Calculated properties

r2SCAN shifted to the HSE06 gap gives RbNaOsO4 (I-4) a real part of the refractive index at 589 nm with the electric field perpendicular to c of 1.93 and a RI at 589 nm (along c) of 1.66.
r2SCAN shifted to the HSE06 gap predicts that K3O8V2Yb (P-3m1) has a real part of the refractive index at 589 nm with the electric field perpendicular to c of 1.72 and a RI at 589 nm (along c) of 1.77.
r2SCAN+U shifted to the HSE06 gap gives ZnFeSi4O10 (P4/ncc) a real part of the refractive index at 589 nm with the electric field perpendicular to c of 1.67 and a RI at 589 nm (along c) of 1.68.
r2SCAN shifted to the HSE06 gap predicts that HfGe(BO3)2 (R-3) has a real part of the refractive index at 589 nm with the electric field perpendicular to c of 2.06 and a RI at 589 nm (along c) of 1.99.